Ge7STe6 (R-3m) by HSE06 → calculated smallest direct gap 0.443 eV